Computed values

scalar-relativistic r²SCAN run on isolated neutral Ca–Cr atom pair, most stable electronic state found, E = 0 for the dissociated atoms (remark: not checked against measurements) finished: pair interaction energy at an interatomic distance of 0.5 Å = 937.4 eV, pair interaction energy at an interatomic distance of 0.6 Å = 536.5 eV, pair interaction energy at an interatomic distance of 0.7 Å = 295.3 eV, pair interaction energy at an interatomic distance of 0.8 Å = 171.6 eV, pair interaction energy at an interatomic distance of 0.9 Å = 109.3 eV, pair interaction energy at an interatomic distance of 1 Å = 70.22 eV
scalar-relativistic ωB97M-V run on isolated neutral S–Zn atom pair, most stable electronic state found, E = 0 for the dissociated atoms (remark: not checked against measurements) finished: pair interaction energy at an interatomic distance of 1.8 Å = -0.667 eV, pair interaction energy at an interatomic distance of 2 Å = -1.378 eV
scalar-relativistic MP2 run on isolated neutral Y–Sn atom pair, most stable electronic state found, E = 0 for the dissociated atoms (remark: not checked against measurements) finished: pair interaction energy at an interatomic distance of 0.9 Å = 362.5 eV, pair interaction energy at an interatomic distance of 1 Å = 233.2 eV, pair interaction energy at an interatomic distance of 1.1 Å = 155.1 eV, pair interaction energy at an interatomic distance of 1.2 Å = 105.2 eV, pair interaction energy at an interatomic distance of 1.3 Å = 71.88 eV, pair interaction energy at an interatomic distance of 1.4 Å = 49.16 eV
scalar-relativistic MP2 run on isolated neutral Ne–Ru atom pair, most stable electronic state found, E = 0 for the dissociated atoms (remark: not checked against measurements) finished: pair interaction energy at an interatomic distance of 0.25 Å = 5123.9 eV, pair interaction energy at an interatomic distance of 0.3 Å = 3333.9 eV, pair interaction energy at an interatomic distance of 0.35 Å = 2281.1 eV, pair interaction energy at an interatomic distance of 0.4 Å = 1629.0 eV, pair interaction energy at an interatomic distance of 0.45 Å = 1194.6 eV, pair interaction energy at an interatomic distance of 0.5 Å = 877.8 eV
scalar-relativistic r²SCAN run on an isolated pair of neutral Ne and Ag atoms, lowest electronic state found, relative to the separate atoms (remark: not checked against measurements) finished: pair interaction energy at an interatomic distance of 1.8 Å = 2.296 eV, pair interaction energy at an interatomic distance of 2 Å = 1.013 eV, pair interaction energy at an interatomic distance of 2.2 Å = 0.456 eV, pair interaction energy at an interatomic distance of 2.4 Å = 0.206 eV, pair interaction energy at an interatomic distance of 2.6 Å = 0.090 eV, pair interaction energy at an interatomic distance of 2.8 Å = 0.035 eV
scalar-relativistic MP2 run on an isolated pair of neutral Cr and Hf atoms, lowest electronic state found, relative to the separate atoms (remark: not checked against measurements; lacks spin-orbit coupling, which matters here; far from CCSD(T), as second order isn't enough) finished: pair interaction energy at an interatomic distance of 1.2 Å = 34.75 eV, pair interaction energy at an interatomic distance of 1.3 Å = 16.64 eV, pair interaction energy at an interatomic distance of 1.4 Å = 5.576 eV
scalar-relativistic MP2 run on an isolated pair of neutral P and Y atoms, lowest electronic state found, relative to the separate atoms (remark: not checked against measurements) finished: pair interaction energy at an interatomic distance of 2.2 Å = -3.156 eV
scalar-relativistic PBE0 run on isolated neutral Nb–Ir atom pair, most stable electronic state found, E = 0 for the dissociated atoms (remark: not checked against measurements) finished: pair interaction energy at an interatomic distance of 0.35 Å = 10571.3 eV, pair interaction energy at an interatomic distance of 0.4 Å = 7258.1 eV, pair interaction energy at an interatomic distance of 0.45 Å = 5070.0 eV, pair interaction energy at an interatomic distance of 0.5 Å = 3582.5 eV, pair interaction energy at an interatomic distance of 0.6 Å = 1920.8 eV, pair interaction energy at an interatomic distance of 0.7 Å = 1105.5 eV